Computed values

an isolated pair of neutral Ne and Rh atoms, lowest electronic state found, classical scattering by the repulsive part of the potential, by centre-of-mass energy
functional: scalar-relativistic LDA
remark: not checked against measurements
transport cross section at 100 eV: 3.11 Å²
transport cross section at 300 eV: 1.82 Å²
transport cross section at 1000 eV: 0.923 Å²
transport cross section at 3000 eV: 0.434 Å²

isolated neutral Se–Kr diatomic system, lowest-energy electronic solution found, classical scattering integral over the repulsive part of the pair potential, energy as ECM
functional: scalar-relativistic Hartree-Fock
remark: not checked against measurements
transport cross section at 100 eV: 4.61 Å²
transport cross section at 300 eV: 2.76 Å²
transport cross section at 1000 eV: 1.46 Å²
transport cross section at 3000 eV: 0.764 Å²